chlorinated monoclinic HfO2(-111), with 2.3 terminal Cl and 6.9 bridging Cl per nm², etch step *HfCl2 + *O + HF(g) + HF(g) → *HfCl2-F + *O-H + HF(g), where F is shared with Hf (HF splitting its H-F bond over HfCl2 and O, with a second HF as the proton's relay), at a site where one Hf atom starts bonded to O at 1.98, O at 2.03, O at 2.06, O at 2.17, O at 2.31, Cl at 2.42, Cl at 2.73 Å, 1.31 nm² cell by r2SCAN+rVV10 (remark: includes the strain of a crowded layer) => Hf-F separation at the saddle point (bond formed in the reaction) 2.41 Å, F-H separation at the saddle point (bond formed in the reaction) 1.16 Å, O-H separation at the saddle point (bond formed in the reaction) 1.28 Å, F-H interatomic distance at the saddle point, shorter of two bonds the reaction breaks 1.11 Å, F-H interatomic distance at the saddle point, longer of two bonds the reaction breaks 1.14 Å, lower bound on the magnitude of the transition-state imaginary frequency 831 cm-1